First-principles data

bare monoclinic HfO2(001), surface Hf atom (bonded to 4 O, and to N of the adsorbate; 0.6 Å below the adsorbate-free surface's top heavy atom) beside intact adsorbed SiMe3(NMe2), coverage 0.95 per nm² / r2SCAN ΔSCF on r2SCAN+rVV10 geometries (remark: its lab check passed, but had no case like this; the surface is metastable, as it has a lower form; a bond of the surface opens; less sure for a transition metal in a compound) / Hf 4f7/2 core-level shift with respect to the substrate line: 0.03 eV / ΔBE_initial(Hf 4f7/2) vs. substrate peak: -0.03 eV / screening component of the substrate-referenced hafnium 4f7/2 binding-energy shift: 0.06 eV